Computed values

According to HSE, orthorhombic Ca1 Li1 Sb1 in Pnma has a theoretical bandgap of 1.16 eV.
At the r²SCAN level, orthorhombic Ga3 N4 Y1 in Cmc2₁ shows a theoretical bandgap of 1.04 eV.
According to r²SCAN+rVV10, triclinic Co1 Te5 Ti2 in P1̄ has a theoretical bandgap of 0.00 eV.
At the HSE level, trigonal H2 Mg1 N1 Sc1 in P3m1 shows a theoretical bandgap of 0.83 eV.
According to HSE, trigonal Mg1 Na2 Sc2 Te5 in P3m1 has a theoretical bandgap of 1.16 eV.
According to DD-r²SCANH, Al(N3)3 in R-3 has a theoretical bandgap of 7.18 eV.
According to r²SCAN+U, CuCd3O4 in P-4m2 has a theoretical bandgap of 0.07 eV.
At the HSE06 with spin-orbit coupling level, tetragonal Cd1 Te1 in P4₂/mnm shows a theoretical bandgap of 1.39 eV. When Cd1 Te1 (phase not stated) is measured, the band gap is 1.44 eV (300 K, direct; zincblende and wurtzite not distinguished).